Relaxed structures from a DFT study of Ni on Si's site at the Frank partial of vacancy type in Si (Fd-3m)

They can include metastable forms and reference structures, such as a clean host or a free molecule. Learned potentials proposed many of the starting structures, and made any amorphous part.

The defect in the dipole's cell (NiSi615), relaxed in r2SCAN:
616
Lattice="21.269 -20.057 -2.2998 19.0102 20.057 1.6686 0 0 15.3992" pbc="T T T"
Si 34.036 -6.047 -0.575
Si 34.046 -3.654 -0.593
Si 29.611 -3.149 -0.556
Si 36.282 -2.789 -0.606
Si 31.853 -7.039 -0.549
Si 22.994 -13.38 -0.359
Si 23.026 -11.027 -0.366
Si 29.711 -10.59 -0.446
Si 25.255 -10.152 -0.395
Si 25.291 -7.791 -0.397
Si 20.739 -7.292 -0.361
Si 27.48 -6.785 -0.431
Si 20.736 -4.985 -0.36
Si 27.518 -4.407 -0.413
Si 16.356 -4.164 -0.354
Si 22.934 -4.205 -0.367
Si 18.638 -1.133 -0.404
Si 18.436 -17.277 -0.325
Si 20.709 -16.522 -0.338
Si 20.737 -14.171 -0.336
Si 16.182 -13.323 -0.295
Si 16.198 -10.96 -0.291
Si 18.48 -10.339 -0.328
Si 18.5 -8.02 -0.339
Si 14.025 -6.879 -0.295
Si 14.047 -4.544 -0.335
Si 22.785 -1.923 -0.321
Si 24.893 -1.097 -0.277
Si 11.762 -9.717 -0.193
Si 11.735 -7.328 -0.164
Si 24.894 1.168 -0.17
Si 7.36 -6.058 -0.084
Si 7.395 -3.639 -0.041
Si 9.665 -2.889 -0.048
Si 2.817 -0.381 0.047
Si 27.173 1.354 0.042
Si 7.316 0.438 0.135
Si 9.555 -0.349 0.244
Si 30.758 0.351 1.131
Si 32.984 -0.433 1.238
Si 32.92 -2.87 1.335
Si 13.202 -1.367 1.264
Si 39.711 -0.379 1.323
Si 37.469 0.396 1.311
Si 30.724 -6.327 1.392
Si 30.747 -3.904 1.359
Si 15.483 -1.138 1.412
Si 30.617 2.897 1.388
Si 32.883 3.651 1.382
Si 32.918 6.071 1.417
Si 26.366 -13.254 1.539
Si 26.394 -10.877 1.525
Si 28.574 -9.877 1.487
Si 28.613 -7.488 1.482
Si 24.123 -7.134 1.535
Si 24.125 -4.807 1.547
Si 26.312 -3.855 1.527
Si 19.621 -1.918 1.544
Si 15.468 1.128 1.5
Si 28.552 7.351 1.491
Si 28.523 9.738 1.521
Si 21.855 -17.287 1.587
Si 24.115 -16.489 1.575
Si 17.314 -14.126 1.623
Si 24.137 -14.125 1.564
Si 19.591 -13.423 1.594
Si 19.62 -11.084 1.593
Si 21.874 -10.314 1.564
Si 15.108 -10.097 1.642
Si 21.897 -7.981 1.56
Si 15.109 -7.752 1.626
Si 17.398 -7.242 1.589
Si 17.423 -4.943 1.575
Si 19.64 -4.224 1.567
Si 12.975 -3.653 1.589
Si 21.761 -1.144 1.595
Si 21.722 1.155 1.648
Si 17.583 1.947 1.558
Si 23.944 4.193 1.643
Si 26.248 4.57 1.624
Si 26.263 6.903 1.603
Si 21.783 8.042 1.64
Si 21.798 10.36 1.644
Si 24.08 10.978 1.606
Si 24.095 13.34 1.622
Si 12.835 -10.649 1.716
Si 26.085 -1.563 1.664
Si 23.862 1.923 1.727
Si 17.358 4.223 1.667
Si 12.776 4.419 1.734
Si 19.552 5.004 1.653
Si 19.546 7.311 1.665
Si 14.991 7.805 1.712
Si 15.021 10.166 1.718
Si 17.249 11.043 1.686
Si 17.278 13.396 1.688
Si 19.534 14.188 1.665
Si 19.562 16.538 1.675
Si 21.837 17.292 1.665
Si 8.418 -6.999 1.826
Si 10.663 -6.37 1.787
Si 10.67 -3.95 1.835
Si 12.8 6.799 1.753
Si 10.56 10.609 1.771
Si 3.977 -3.553 1.915
Si 6.249 -2.805 1.903
Si 3.991 2.801 1.949
Si 10.695 3.145 1.932
Si 6.228 3.662 1.938
Si 6.237 6.057 1.911
Si 8.416 7.06 1.878
Si 6.195 -0.39 2.033
Si 27.699 0.132 2.032
Si 3.954 0.407 1.988
Si 10.585 0.676 2.226
Si 29.719 -0.675 2.987
Si 12.638 -0.114 3.134
Si 36.283 -2.789 3.245
Si 36.319 -0.395 3.22
Si 34.086 0.402 3.185
Si 31.864 -7.057 3.312
Si 34.039 -6.049 3.275
Si 34.052 -3.654 3.26
Si 29.592 -3.141 3.263
Si 34.024 2.817 3.292
Si 36.294 3.567 3.276
Si 29.616 3.971 3.345
Si 29.714 -10.596 3.404
Si 27.477 -6.792 3.416
Si 27.509 -4.414 3.427
Si 16.464 -1.901 3.366
Si 14.267 1.585 3.433
Si 29.621 6.391 3.392
Si 31.864 7.019 3.356
Si 18.424 -17.28 3.53
Si 20.702 -16.526 3.515
Si 20.733 -14.175 3.517
Si 22.991 -13.385 3.493
Si 23.023 -11.032 3.486
Si 18.476 -10.344 3.523
Si 25.253 -10.158 3.456
Si 18.495 -8.025 3.512
Si 25.287 -7.799 3.453
Si 20.734 -7.299 3.489
Si 20.728 -4.992 3.49
Si 14.04 -4.548 3.517
Si 16.345 -4.17 3.5
Si 22.927 -4.214 3.478
Si 22.751 -1.934 3.528
Si 18.605 -1.135 3.461
Si 18.546 1.165 3.507
Si 25.169 7.787 3.524
Si 25.17 10.126 3.524
Si 27.447 10.67 3.463
Si 16.177 -13.327 3.556
Si 16.194 -10.964 3.56
Si 14.02 -6.883 3.557
Si 24.855 -1.108 3.567
Si 20.683 1.94 3.554
Si 27.31 3.684 3.556
Si 13.977 3.865 3.634
Si 20.646 4.245 3.573
Si 16.163 4.814 3.605
Si 22.859 4.972 3.56
Si 16.159 7.143 3.627
Si 22.882 7.268 3.562
Si 18.384 7.994 3.598
Si 18.4 10.327 3.605
Si 13.88 10.886 3.65
Si 20.654 11.1 3.576
Si 13.908 13.262 3.645
Si 20.68 13.439 3.585
Si 16.135 14.136 3.619
Si 22.959 14.139 3.559
Si 16.156 16.499 3.617
Si 18.414 17.3 3.606
Si 11.759 -9.719 3.659
Si 11.731 -7.33 3.688
Si 24.832 1.157 3.683
Si 11.664 7.496 3.691
Si 11.699 9.888 3.689
Si 7.362 -6.059 3.769
Si 7.396 -3.639 3.81
Si 9.667 -2.889 3.804
Si 9.558 6.325 3.801
Si 2.816 -0.382 3.906
Si 0.565 0.392 3.892
Si 27.104 1.395 3.871
Si 7.366 2.876 3.865
Si 9.549 3.893 3.85
Si 7.318 0.438 3.981
Si 9.557 -0.349 4.091
Si 30.721 0.364 4.97
Si 13.198 -1.366 5.121
Si 32.952 -0.428 5.077
Si 30.718 -6.315 5.233
Si 30.732 -3.886 5.193
Si 32.908 -2.866 5.178
Si 39.683 -0.379 5.179
Si 37.425 0.392 5.17
Si 30.605 2.904 5.234
Si 32.875 3.65 5.232
Si 28.576 -9.88 5.334
Si 28.616 -7.492 5.325
Si 15.477 -1.139 5.278
Si 32.913 6.069 5.266
Si 28.548 7.35 5.34
Si 21.857 -17.287 5.435
Si 24.117 -16.488 5.424
Si 24.138 -14.125 5.414
Si 19.582 -13.429 5.447
Si 26.367 -13.254 5.389
Si 19.614 -11.089 5.444
Si 26.395 -10.877 5.375
Si 21.87 -10.319 5.415
Si 21.892 -7.986 5.411
Si 17.394 -7.246 5.44
Si 24.118 -7.139 5.384
Si 17.419 -4.947 5.427
Si 24.118 -4.812 5.393
Si 19.636 -4.227 5.418
Si 26.305 -3.862 5.369
Si 12.973 -3.655 5.442
Si 19.612 -1.921 5.399
Si 15.461 1.127 5.376
Si 26.252 6.931 5.442
Si 28.522 9.737 5.371
Si 17.301 -14.134 5.476
Si 15.103 -10.103 5.493
Si 15.105 -7.757 5.477
Si 26.048 -1.575 5.497
Si 21.752 -1.146 5.451
Si 21.672 1.154 5.494
Si 17.573 1.947 5.451
Si 17.356 4.224 5.519
Si 23.928 4.203 5.484
Si 26.227 4.608 5.453
Si 19.551 5.006 5.503
Si 19.545 7.313 5.518
Si 21.781 8.044 5.493
Si 21.797 10.362 5.495
Si 17.248 11.042 5.538
Si 24.08 10.979 5.463
Si 24.095 13.341 5.476
Si 17.276 13.395 5.542
Si 19.533 14.187 5.517
Si 19.56 16.538 5.529
Si 21.835 17.291 5.517
Si 12.83 -10.656 5.567
Si 10.66 -6.376 5.639
Si 23.798 1.934 5.56
Si 12.775 4.421 5.586
Si 12.798 6.802 5.605
Si 14.991 7.805 5.562
Si 15.019 10.166 5.57
Si 10.565 10.598 5.627
Si 8.416 -7.007 5.678
Si 10.668 -3.954 5.687
Si 8.418 7.056 5.728
Si 3.978 -3.553 5.765
Si 6.25 -2.804 5.752
Si 27.663 0.116 5.819
Si 3.963 0.407 5.837
Si 3.993 2.801 5.798
Si 10.693 3.147 5.783
Si 6.229 3.662 5.787
Si 6.238 6.057 5.761
Si 6.202 -0.39 5.882
Si 10.575 0.678 6.074
Si 29.664 -0.666 6.82
Si 12.62 -0.117 6.987
Si 34.026 -6.04 7.129
Si 34.025 -3.646 7.116
Si 29.581 -3.128 7.103
Si 36.263 -2.789 7.101
Si 36.262 -0.395 7.088
Si 33.997 0.394 7.065
Si 33.998 2.809 7.149
Si 36.277 3.559 7.129
Si 31.841 -7.022 7.175
Si 16.476 -1.901 7.225
Si 29.597 3.967 7.194
Si 29.613 6.384 7.244
Si 31.856 7.011 7.207
Si 22.992 -13.383 7.342
Si 23.024 -11.03 7.335
Si 29.71 -10.588 7.258
Si 25.253 -10.157 7.305
Si 25.288 -7.797 7.3
Si 20.731 -7.301 7.34
Si 27.481 -6.8 7.259
Si 20.727 -4.994 7.34
Si 27.517 -4.425 7.261
Si 22.927 -4.216 7.326
Si 18.622 -1.135 7.327
Si 14.241 1.584 7.291
Si 27.445 10.657 7.318
Si 18.428 -17.28 7.375
Si 20.704 -16.525 7.362
Si 20.735 -14.174 7.365
Si 16.161 -13.338 7.409
Si 16.185 -10.975 7.411
Si 18.469 -10.349 7.374
Si 18.491 -8.03 7.363
Si 14.017 -6.889 7.408
Si 14.041 -4.552 7.369
Si 16.348 -4.17 7.353
Si 22.749 -1.938 7.382
Si 24.85 -1.108 7.414
Si 18.589 1.166 7.386
Si 27.281 3.747 7.378
Si 20.641 4.243 7.423
Si 22.847 4.971 7.407
Si 22.879 7.267 7.414
Si 25.167 7.77 7.387
Si 25.169 10.114 7.381
Si 20.654 11.099 7.428
Si 20.681 13.438 7.436
Si 22.96 14.14 7.41
Si 11.752 -9.734 7.511
Si 11.728 -7.341 7.54
Si 24.746 1.16 7.51
Si 20.738 1.94 7.452
Si 13.976 3.868 7.485
Si 16.165 4.818 7.458
Si 16.158 7.146 7.478
Si 11.663 7.499 7.547
Si 18.384 7.995 7.45
Si 18.401 10.328 7.456
Si 13.878 10.888 7.503
Si 13.902 13.266 7.501
Si 16.13 14.138 7.472
Si 16.148 16.502 7.474
Si 18.407 17.3 7.46
Si 7.361 -6.059 7.618
Si 27.003 1.475 7.564
Si 11.696 9.892 7.551
Si 7.395 -3.639 7.659
Si 9.665 -2.889 7.653
Si 2.819 -0.381 7.749
Si 0.57 0.392 7.731
Si 7.366 2.877 7.716
Si 9.548 3.894 7.702
Si 9.558 6.327 7.654
Si 7.318 0.439 7.833
Si 9.555 -0.349 7.943
Si 30.534 0.362 8.884
Si 32.878 -2.869 9.045
Si 13.191 -1.368 8.969
Si 32.835 -0.442 8.972
Si 39.696 -0.38 9.013
Si 37.445 0.393 8.998
Si 30.692 -6.271 9.106
Si 30.673 -3.815 9.09
Si 15.469 -1.138 9.124
Si 30.56 2.865 9.081
Si 32.842 3.632 9.087
Si 32.891 6.047 9.119
Si 26.367 -13.252 9.239
Si 26.394 -10.874 9.226
Si 28.573 -9.869 9.189
Si 28.606 -7.476 9.186
Si 24.127 -7.13 9.233
Si 24.133 -4.8 9.238
Si 26.33 -3.876 9.206
Si 15.452 1.128 9.221
Si 28.538 7.315 9.202
Si 28.516 9.715 9.228
Si 21.857 -17.287 9.283
Si 24.117 -16.488 9.273
Si 17.309 -14.129 9.321
Si 24.139 -14.124 9.263
Si 19.588 -13.424 9.294
Si 19.62 -11.083 9.292
Si 21.875 -10.311 9.265
Si 15.077 -10.133 9.343
Si 21.901 -7.977 9.259
Si 15.092 -7.778 9.327
Si 17.387 -7.254 9.291
Si 17.422 -4.952 9.279
Si 19.646 -4.224 9.271
Si 12.971 -3.656 9.291
Si 19.64 -1.917 9.262
Si 26.157 -1.579 9.27
Si 21.788 -1.136 9.319
Si 17.563 1.948 9.297
Si 23.923 4.189 9.319
Si 26.223 4.56 9.341
Si 26.248 6.895 9.31
Si 21.783 8.041 9.347
Si 21.798 10.359 9.347
Si 24.08 10.977 9.315
Si 24.095 13.339 9.326
Si 12.794 -10.709 9.416
Si 21.786 1.163 9.391
Si 17.36 4.226 9.372
Si 12.775 4.42 9.436
Si 19.558 5.005 9.359
Si 19.546 7.312 9.37
Si 14.99 7.806 9.413
Si 15.021 10.167 9.419
Si 17.249 11.043 9.387
Si 17.278 13.395 9.39
Si 19.534 14.187 9.366
Si 19.562 16.537 9.377
Si 21.837 17.291 9.366
Si 8.415 -7.006 9.526
Si 10.66 -6.377 9.488
Si 10.666 -3.955 9.536
Si 27.562 0.311 9.512
Si 23.952 1.919 9.514
Si 12.8 6.799 9.455
Si 10.555 10.62 9.484
Si 3.978 -3.553 9.614
Si 6.25 -2.805 9.602
Si 3.993 2.801 9.648
Si 10.693 3.146 9.633
Si 6.229 3.663 9.637
Si 6.238 6.058 9.612
Si 8.416 7.062 9.58
Si 6.198 -0.39 9.732
Si 3.959 0.407 9.685
Si 10.574 0.678 9.925
Si 12.62 -0.118 10.837
Si 36.272 -2.79 10.941
Si 29.449 -0.439 10.948
Si 36.296 -0.397 10.901
Si 34.052 0.4 10.868
Si 31.85 -7.037 11.007
Si 34.031 -6.045 10.973
Si 34.038 -3.652 10.96
Si 29.494 -3.022 11.015
Si 34.01 2.812 10.99
Si 36.284 3.563 10.973
Si 29.711 -10.59 11.106
Si 27.472 -6.779 11.121
Si 27.488 -4.398 11.146
Si 16.468 -1.902 11.068
Si 14.24 1.584 11.14
Si 29.466 3.735 11.072
Si 29.523 6.256 11.106
Si 31.79 6.931 11.06
Si 18.43 -17.279 11.221
Si 20.706 -16.524 11.21
Si 20.736 -14.173 11.213
Si 22.993 -13.382 11.191
Si 23.026 -11.028 11.185
Si 18.486 -10.326 11.221
Si 25.254 -10.152 11.156
Si 18.518 -8.001 11.21
Si 25.286 -7.791 11.155
Si 20.764 -7.256 11.187
Si 20.785 -4.935 11.187
Si 14.039 -4.554 11.216
Si 16.346 -4.172 11.2
Si 22.999 -4.122 11.177
Si 22.935 -1.81 11.212
Si 18.612 -1.136 11.167
Si 18.58 1.164 11.221
Si 27.084 3.407 11.25
Si 25.171 7.766 11.24
Si 25.17 10.111 11.232
Si 27.444 10.66 11.164
Si 16.176 -13.323 11.252
Si 16.201 -10.959 11.258
Si 14.016 -6.89 11.255
Si 25.101 -0.963 11.257
Si 25.367 1.362 11.333
Si 20.728 1.935 11.281
Si 13.976 3.867 11.335
Si 20.659 4.241 11.276
Si 16.164 4.819 11.307
Si 22.875 4.96 11.265
Si 16.158 7.146 11.328
Si 22.882 7.258 11.266
Si 18.384 7.996 11.3
Si 18.401 10.328 11.306
Si 13.878 10.889 11.349
Si 20.654 11.099 11.278
Si 13.903 13.266 11.345
Si 20.681 13.438 11.285
Si 16.131 14.137 11.318
Si 22.96 14.14 11.26
Si 16.15 16.5 11.317
Si 18.409 17.3 11.304
Si 11.751 -9.735 11.356
Si 11.727 -7.342 11.385
Si 11.663 7.498 11.392
Si 11.697 9.89 11.393
Si 7.36 -6.059 11.467
Si 7.395 -3.639 11.509
Si 9.665 -2.89 11.503
Ni 27.664 1.196 11.501
Si 9.558 6.326 11.502
Si 2.818 -0.381 11.598
Si 0.568 0.393 11.577
Si 7.366 2.876 11.565
Si 9.547 3.894 11.551
Si 7.316 0.439 11.682
Si 9.553 -0.35 11.792
Si 13.191 -1.37 12.817
Si 33.025 -0.435 12.807
Si 30.814 0.371 12.78
Si 37.443 0.394 12.842
Si 30.711 -6.292 12.927
Si 30.709 -3.85 12.889
Si 32.91 -2.864 12.883
Si 39.694 -0.379 12.86
Si 32.869 3.643 12.934
Si 28.575 -9.87 13.035
Si 28.612 -7.478 13.03
Si 15.469 -1.139 12.971
Si 30.603 2.862 12.976
Si 32.91 6.057 12.967
Si 28.538 7.319 13.042
Si 21.857 -17.286 13.132
Si 24.117 -16.488 13.123
Si 24.139 -14.124 13.113
Si 19.59 -13.421 13.142
Si 26.367 -13.252 13.088
Si 19.621 -11.081 13.14
Si 26.395 -10.874 13.075
Si 21.875 -10.309 13.112
Si 21.901 -7.975 13.11
Si 17.406 -7.235 13.137
Si 24.124 -7.125 13.086
Si 17.437 -4.936 13.121
Si 24.131 -4.796 13.104
Si 19.66 -4.214 13.111
Si 26.305 -3.836 13.095
Si 12.971 -3.657 13.139
Si 19.669 -1.909 13.079
Si 21.824 -1.138 13.126
Si 15.454 1.126 13.068
Si 17.565 1.948 13.137
Si 26.258 6.864 13.145
Si 28.515 9.716 13.067
Si 17.312 -14.126 13.169
Si 15.11 -10.095 13.19
Si 15.114 -7.749 13.174
Si 26.172 -1.533 13.245
Si 21.857 1.16 13.154
Si 24.043 1.909 13.199
Si 17.363 4.225 13.218
Si 23.928 4.186 13.205
Si 26.227 4.519 13.177
Si 19.561 5.006 13.204
Si 19.546 7.312 13.219
Si 21.784 8.039 13.195
Si 21.799 10.358 13.196
Si 17.248 11.044 13.236
Si 24.08 10.976 13.164
Si 24.095 13.339 13.175
Si 17.277 13.396 13.238
Si 19.533 14.188 13.215
Si 19.562 16.538 13.225
Si 21.836 17.292 13.214
Si 12.836 -10.653 13.264
Si 10.659 -6.377 13.335
Si 12.774 4.421 13.285
Si 12.799 6.801 13.303
Si 14.989 7.808 13.261
Si 15.02 10.168 13.267
Si 10.559 10.61 13.323
Si 8.415 -7.007 13.374
Si 10.666 -3.955 13.384
Si 8.416 7.06 13.429
Si 3.977 -3.551 13.463
Si 6.25 -2.804 13.451
Si 3.96 0.407 13.535
Si 3.993 2.801 13.498
Si 10.693 3.146 13.482
Si 6.229 3.662 13.487
Si 6.238 6.058 13.461
Si 6.199 -0.39 13.582
Si 27.803 0.159 13.559
Si 10.572 0.678 13.774
Si 29.73 -0.706 14.595
Si 12.618 -0.118 14.683
Si 36.341 -0.395 14.777
Si 34.116 0.4 14.75
Si 34.026 2.814 14.841
Si 36.295 3.567 14.824
Si 16.488 -1.896 14.906
Si 29.612 3.969 14.908
Si 29.621 6.384 14.947
Si 31.864 7.015 14.906
Si 18.625 1.167 15.037
Si 14.238 1.584 14.984
Si 27.445 10.658 15.01
Si 20.785 1.936 15.075
Si 27.311 3.649 15.114
Si 20.648 4.238 15.126
Si 22.855 4.959 15.126
Si 22.887 7.257 15.113
Si 25.177 7.754 15.076
Si 18.383 7.996 15.148
Si 25.173 10.103 15.074
Si 20.654 11.101 15.126
Si 20.681 13.439 15.133
Si 22.959 14.142 15.107
Si 13.977 3.867 15.182
Si 16.165 4.819 15.153
Si 16.158 7.147 15.176
Si 11.663 7.497 15.241
Si 11.698 9.889 15.24
Si 18.401 10.329 15.154
Si 13.879 10.887 15.199
Si 13.905 13.264 15.194
Si 16.132 14.138 15.167
Si 16.152 16.501 15.164
Si 18.411 17.301 15.153
Si 0.567 0.393 15.427
Si 7.365 2.876 15.415
Si 9.547 3.893 15.401
Si 9.558 6.326 15.352
